DFT results

Formula & Symmetry & Case & Theory & Remark & Result \\
\hline
diamond cubic Si & - & substitutional Ge dopant next to a vacancy, net spin 0 μB at charge 0 and 1 μB at charge -1, in a metastable form at charge -1 & HISS & the spin is unsure; a lower electronic state was found; such values missed their lab check & emission width at 0 K (electron capture at charge 0) 0.13 eV; emission width at 0 K (hole capture at charge -1) 0.12 eV \\
monoclinic HfO2 & P21/c & In on Hf's site next to a vacancy of O, on the O site with 3 Hf neighbours at a mean 2.08 Å, net spin 0 μB at charge +1 and 1 μB at charge 0 & DD-r2SCAN & one charge is never the lowest (negative U); such values missed their lab check & emission width at 0 K (electron capture at charge +1) 0.50 eV \\
β-Si₃N₄ & - & Pt at an interstitial site, net spin 0 μB at charge 0 and 1 μB at charge -1 & r2SCAN meta-GGA & one charge is never the lowest (negative U); such values missed their lab check & emission width at 0 K (hole capture at charge -1) 0.58 eV \\
4H-SiC & - & C vacancy defect, on the quasi-cubic site of C, net spin 0 μB at charge 0 and 1 μB at charge -1 & HSE06 hybrid DFT & one charge is never the lowest (negative U); such values missed their lab check & emission width at 0 K (hole capture at charge -1) 0.40 eV \\
alpha-quartz SiO2 & P3221 & interstitial Au, net spin 1 μB at charge 0 and 0 μB at charge -1, in a metastable form at charge 0 & HSE06 hybrid DFT & one charge is never the lowest (negative U); such values missed their lab check & emission width at 0 K (electron capture at charge 0) 0.57 eV; emission width at 0 K (hole capture at charge -1) 0.55 eV \\
hexagonal GaN & - & Os replacing Ga, net spin 2 μB at charge +3 and 1 μB at charge +2 & HSE06 hybrid DFT & such values missed their lab check & emission width at 0 K (electron capture at charge +3) 0.37 eV \\
monoclinic Ga₂O₃ & - & Ag replacing Ga, on the Ga site with 6 O neighbours at a mean 2.00 Å, net spin 0 μB at charge +2 and 1 μB at charge +1 & HISS & a lower electronic state was found; such values missed their lab check & emission width at 0 K (electron capture at charge +2) 0.52 eV \\